- SrMgHfTiO6 [F-43m], on the lattice of BaMgHfTiO6: HSE06 hybrid DFT calculated energy gap 2.85 eV
- trigonal WSSe [No. 164]: GFN1-xTB (tight binding) bulk modulus B$_{0}$ 59 GPa
- orthorhombic SrCsBr$_{3}$ [No. 62], +1% (001) biaxial strain: DFT (PBE) energy relative to the unstrained structure 0.502 meV per atom, direction-averaged in-plane stress σ$_{ip}$ (positive for tension) 0.221 GPa
- hexagonal Pd$_{6}$GeSi$_{2}$ [No. 189]: MACE-MPA-0 (machine-learned potential) bulk modulus B$_{0}$ 166 GPa
- orthorhombic ReMo$_{2}$WS$_{8}$ [No. 25]: PBE+D3(BJ) heat of formation -0.84 eV atom⁻¹
- orthorhombic NbHfGe$_{4}$ [No. 22]: PET-MAD-S 1.6 (machine-learned potential) minimum optical phonon frequency ω$_{min}$ at the Γ point (imaginary modes negative) 92.54 1/cm
- cubic SiSn [No. 225]: r2SCAN meta-GGA longitudinal wave velocity of the polycrystalline aggregate 4.485 km s⁻¹, shear sound speed (polycrystalline) 2.257 km s⁻¹, θ$_{D}$ from the mean sound velocity 268.3 K
- rhombohedral In$_{2}$ZnSiO$_{6}$ [No. 148], +2% (0001) biaxial strain: DFT (PBE) energy relative to the unstrained structure 9.811 meV per atom, direction-averaged in-plane stress σ$_{ip}$ (positive for tension) 7.387 GPa